Computed values

1. Al12Mo [Im-3], W_Mo defect, 1 out of 4: DFT (r2SCAN) a-axis lattice constant 7.536 Å, average bond length at the dopant site (12 nearest neighbors) 2.711 Å, relative variation of the volume per atom 0.043 %
2. Pd2ZrSi2 [Cmc21], (010) surface, 22.4 Å slab: DFT-PBEsol calculated E_g 0.00 eV
3. Ta4HfC4 [I4/m]: DFT (r2SCAN) E_form -0.79 eV per atom
4. Hf2S3 [R-3], (11-20) surface, 12.1 Å slab: DFT-PBEsol work function φ 4.51 eV
5. Ga4PSb3 [Cm]: DFT (r2SCAN) calculated E_g 0.00 eV
6. Y2C3N6 [C2/m]: OFR2 E_form -0.91 eV per atom
7. Heusler AlFe2Ti, (110) surface, 4.1 Å slab: EAM (force field) surface energy σ 1.50 J/m^2
8. Ga5As4Sb [I-4], (100) surface, 18.2 Å slab: DFT (LDA) (remark: doubtful: it includes the strain energy of another functional's geometry) surface energy σ 1.04 J/m^2
9. In2CuLa, (001) film, slab thickness of about 11 Å, indexed in the ordered cell, In atoms nearest the surface replaced with Cd: v2-sregTM work function φ 3.92 eV
10. Cu2Nb [P6/mmm], (11-20) surface, 6.4 Å slab: HSE12s+SOC (remark: doubtful: it includes the strain energy of another functional's geometry) surface energy σ 2.10 J/m^2
11. calcium metagermanate perovskite [Pnma], Sn_Ge defect, 1 out of 8: r2SCAN+D3(BJ) substitution energy E_sub 0.24 eV
12. SnGe5Te6 [Pm], C_Ge defect (site 3 of 3), 1 out of 10: BLYP (remark: doubtful: it includes the strain energy of another functional's geometry) substitution energy E_sub 4.12 eV
13. Ag2ZnSnS4 [I-42m], Cr substituting for Ag, 10% Cr: DFT (r2SCAN) a-axis lattice constant 5.492 Å, unit-cell edge length c 12.13 Å, average bond length at the dopant site (4 nearest neighbors) 2.440 Å, relative variation of the volume per atom -0.216 %
14. Mo2AsS2 [P21/m], (010) surface, 9.5 Å slab: DFT (r2SCAN) average nearest-neighbor distance 2.365 Å, vertical distance between the film's topmost and bottommost nuclei 9.005 Å, minimum interatomic distance 2.259 Å
15. zirconium disilicide [Cmcm], (100) surface, 9.2 Å slab: SCAN+rVV10 (remark: doubtful: it includes the strain energy of another functional's geometry) surface energy σ 2.21 J/m^2
16. Ca2AgN [Cmcm], (001) surface, 7.3 Å film: hybrid DFT (HSE06) calculated E_g 0.00 eV
17. Fe4Pt3Ni7 [P4/mmm]: PBEsol+DMFT maximum long-time d-shell magnetic moment in the paramagnetic phase 2.406 μ_B, maximum equal-time d-shell moment 2.696 μ_B
18. thortveitite-type cobalt(II) pyrophosphate, (110) surface, 10.0 Å slab: HSE12 net magnetic moment μ 0.55 μB/atom
19. W4TaTi3 [Cmm2], (100) surface, 7.9 Å slab: DFT-PBEsol work function φ 3.92 eV
20. CoVSi [R-3m]: HISS calculated E_g 0.64 eV
21. V3PtN [C2/m], (100) surface, 13.2 Å film: hybrid DFT (HSE06) density of states within about 0.2 eV of the Fermi energy 0.539 states/eV per atom
22. HfTi2Si3 [C2]: RPA@r2SCAN mixing enthalpy with respect to Cmcm TiSi and Cmcm HfSi 17.35 meV/atom
23. Ag3Ni5 [Cmmm]: hybrid DFT (HSE06) (remark: doubtful: the run may have ended in a false, metastable or unconverged electronic or spin state) net magnetic moment μ 0.49 μB/atom
24. U2N2Te [I4/mmm]: DFT (r2SCAN) density of states within about 0.2 eV of the Fermi energy 0.673 states/eV per atom, spin polarisation near the Fermi level 100 %, largest atomic spin magnetic moment 1.958 μ_B
25. Ni2AgCuAl6 [P3m1], neutral Ni vacancy (site 1 of 2), 40-atom cell, from the pure elements: SOGGA energy of formation 2.05 eV
26. MgCa2Se3 [Immm], (100) surface, 4.0 Å slab: hybrid DFT (HSE06) valence band maximum below the vacuum level 5.45 eV
27. ZnPdSrGe2 [I-4m2], neutral Sr_i defect, 25-atom supercell, referenced to the pure elements: DFT (r2SCAN) energy of formation 3.53 eV
28. PtS [P42/m], Ca substituting for Pt (site 3 of 3), 12.5% Ca: r2SCANh calculated max. energy gap near E_F 1.503 eV, calculated electronic gap between occupied and empty levels 1.503 eV; vs lab value: undoped PtS (P42/mmc): optical gap 0.8 eV (300 K, direct)
29. HfTeH2 [R3m], (11-20) surface, 7.1 Å film: sX-LDA calculated smallest valence-to-conduction band gap at the same k-point 1.346 eV
30. Zn2Pb3S5 [C2/m], (010) surface, 8.2 Å slab: r2SCAN+rVV10 electron affinity χ 3.33 eV
31. HfSi2C3 [P3m1]: SevenNet-0 (machine-learned potential) G_H 61.14 GPa, E_VRH 166.2 GPa, elastic modulus C11 328.0 GPa, elastic modulus C12 137.3 GPa, elastic modulus C13 120.2 GPa, elastic modulus C33 361.3 GPa
32. lanthanum titanium trioxide [C2/m], (100) surface, 13.1 Å slab: OFR2 (remark: doubtful: it includes the strain energy of another functional's geometry) surface energy σ 0.58 J/m^2